First-principles data

NbW3S4Se4 (P3m1), P substituting for Se (site 2 of 4), 25% P by PBE+D3(BJ) (remark: doubtful: the average over energy may be far from the value at the Fermi level itself, and can even change the other way) -> D(E) averaged from about 0.4 eV below to about 0.4 eV above E_F 0.223 states/eV per atom
3R-Nb₂CS₂ by r²SCAN+rVV10 -> D(E) averaged from about 0.4 eV below to about 0.4 eV above E_F 0.285 states/eV per atom
Ba5Si3 (P4/ncc), neutral N interstitial, 32-atom cell by PBEsol (remark: doubtful: the average over energy may be far from the value at the Fermi level itself, and can even change the other way) -> D(E) averaged from about 0.4 eV below to about 0.4 eV above E_F 0.620 states/eV per atom
Ni₃CoSi₈ (#65), Cu dopant on a Ni site (site 1 of 2), 1 in 6 by r2SCAN -> D(E) averaged from about 0.4 eV below to about 0.4 eV above E_F 0.224 states/eV per atom